Simulation summary

| Formula | Symmetry | Case | Theory | Remark | Result | measured |
|---|---|---|---|---|---|---|
| Gd2S3-type Y$_2$O$_3$ | - | (001) facet, 12.8 Å film | GW (G0W0@PBE) | - | calculated smallest valence-to-conduction band gap at the same k-point 4.062 eV | bulk Y2O3 (Ia-3): band gap 5.6 eV (approximate value) |
| Nb2 O11 W2 | R$\bar{3}$m, no. 166 | 2D form, 1 layer | rVV10 | - | calculated smallest valence-to-conduction band gap at the same k-point 2.374 eV | - |
| Hf3Ti2Se10 | C2/m | sheet, 1 layer | HSE06+D3 | - | calculated smallest valence-to-conduction band gap at the same k-point 0.752 eV | - |
| Cs1 F6 La1 Rb2 | C2/m, no. 12 | (010) facet, 7.0 Å film | HSEsol | - | calculated smallest valence-to-conduction band gap at the same k-point 6.924 eV | - |
| Na1 O4 Re1 | I4$_1$/a, no. 88 | (001) facet, 8.7 Å film | DFT-PBEsol | - | calculated smallest valence-to-conduction band gap at the same k-point 3.501 eV | - |
| F1 I1 Rb1 | I4/mmm, no. 139 | (101) facet, 8.1 Å film | DFT-r2SCAN | - | calculated smallest valence-to-conduction band gap at the same k-point 1.854 eV | - |
| Cr1 S2 | R3m, no. 160 | 2D form, 3 layers | LAK | - | calculated smallest valence-to-conduction band gap at the same k-point 0.886 eV | - |
| Cd4 Se2 Te3 Zn1 | Imm2, no. 44 | (010) facet, 8.8 Å film | BEEF-vdW | - | calculated smallest valence-to-conduction band gap at the same k-point 1.266 eV | - |
| Hg1 Se3 Zn2 | Cc, no. 9 | - | DFT-HSE06 | - | calculated smallest valence-to-conduction band gap at the same k-point 1.351 eV | - |
| Hf2 Se5 Sn1 Te1 | Cm, no. 8 | 2D form, 1 layer | DFT (LDA) | doubtful: the gap is so narrow that the bands may be crossed or inverted | calculated smallest valence-to-conduction band gap at the same k-point 0.732 eV | - |
| W2S2SeTe | Cm | sheet, 2 layers | HSE06+D3 | - | calculated smallest valence-to-conduction band gap at the same k-point 1.378 eV | - |
| Hg1 Se2 Zn1 | I$\bar{4}$2d, no. 122 | (110) facet, 4.2 Å film | DFT-r2SCAN | - | calculated smallest valence-to-conduction band gap at the same k-point 1.986 eV | - |
| Cd1 Mg1 Se3 Zn1 | P6$_3$mc, no. 186 | - | HISS | - | calculated smallest valence-to-conduction band gap at the same k-point 2.498 eV; hole effective mass m$_h$* harmonically averaged over directions 0.531 m_0 | - |
| Hf2 Ni1 Pt1 Si2 | R3m, no. 160 | (11$\bar{2}$0) facet, 10.4 Å film | HSE12s | - | calculated smallest valence-to-conduction band gap at the same k-point 0.288 eV | - |
| HfTiS4 | P21 | (001) surface, 12.2 Å film | DFT-HSE06 | - | calculated smallest valence-to-conduction band gap at the same k-point 1.554 eV | - |
| Na1 Rb1 S1 | P4/nmm, no. 129 | (100) facet, 9.3 Å film | sX-LDA | - | calculated smallest valence-to-conduction band gap at the same k-point 2.387 eV | - |
| GaAlSeS | P3m1 | - | HSE06+D3 | - | calculated smallest valence-to-conduction band gap at the same k-point 2.825 eV; hole effective mass m$_h$* harmonically averaged over directions 0.569 m_0 | - |
| Fr1 Lu1 Se2 | - | (11$\bar{2}$0) surface slab, about 8 Å thick (on the ordered crystal's own axes), with Rb for the outermost Fr | HSEsol | - | calculated smallest valence-to-conduction band gap at the same k-point 2.758 eV | - |
| Au1 Bi1 O2 | - | (001) surface slab, about 12 Å thick (on the ordered crystal's own axes) | DFT-HSE06 | - | calculated smallest valence-to-conduction band gap at the same k-point 2.721 eV | - |
| Ca2 Cd1 Sb2 | Pnma, no. 62 | (100) facet, 10.7 Å film | AM05 | - | calculated smallest valence-to-conduction band gap at the same k-point 0.797 eV | - |
| Cl2 Cs2 F4 Ti1 | C2/m, no. 12 | (010) facet, 13.7 Å film | DFT-HSE06 | - | calculated smallest valence-to-conduction band gap at the same k-point 4.843 eV | - |
| Bi1 Ca4 I1 Te2 | I4/mmm, no. 139 | (100) facet, 6.3 Å film | DFT-HSE06 | - | calculated smallest valence-to-conduction band gap at the same k-point 2.264 eV | - |
| Cd5 S1 Se1 Te3 | Cm, no. 8 | - | r2SCAN+SOC | - | calculated smallest valence-to-conduction band gap at the same k-point 0.680 eV | - |
| I2 La2 Sn1 | P$\bar{3}$m1, no. 164 | - | HSE06+D3 | - | calculated smallest valence-to-conduction band gap at the same k-point 0.707 eV | - |